First-principles data

| formula | case | functional | remark | ground-state Bader charge of Hf [e] |
|---|---|---|---|---|
| fluorinated (-111) face of monoclinic-phase HfO₂ carrying 18.3 fluorine atoms per square nanometer | surface Hf atom (bonded to 5 F and 2 O, and to Cl of the adsorbate; 1.0 Å below the adsorbate-free surface's top heavy atom) beside intact adsorbed TaCl5, adsorbate coverage of 0.76 per nm² | r2SCAN on r2SCAN+rVV10 geometries | the surface is metastable, as it has a lower form; partly dissociated, with a bond stretched by over 18%; a bond of the surface opens | 2.76 |